DFT results

H-terminated Si(001)-(2×1), reaction SiCl4(g) + H* → SiCl3* + HCl(g) (exchange with a surface group; the two bonds swap partners) at a surface Ge atom next to Si, cell cross-section 2.36 nm² parallel to the surface by r²SCAN+rVV10 -> ZPE correction to the adsorption energy of the unreacted adsorbed state 0.01 eV, zero-point correction to ΔE_rxn, from the separated reactants to the separated products -0.04 eV